{"compound": "the reaction Ru(EtCp)(dmpd)* + H* → Ru(dmpd)* + EtCpH* on Ru(0001) precovered with 10.1 H per nm²", "system": "1.59 nm² cell, EtCpH: 1-ethylcyclopentadiene, dmpd: 2,4-dimethylpentadienyl", "method": "optB88-vdW//rev-vdW-DF2", "remark": "the same calculation in rev-vdW-DF2 missed its lab check on clean surfaces' barriers; the search may have missed a lower arrangement of the layer; the clean surface's value is doubtful; only an estimate, as no saddle converged; the clean surface's cell may differ in width; it binds differently on the clean surface", "change in transition-state energy from the clean surface, with both energies relative to the gas [eV]": 0.89}